DFT results

Compound  Case  Theory  CBM depth below vacuum [eV]
GaTe  two-dimensional structure  PBEsol  3.82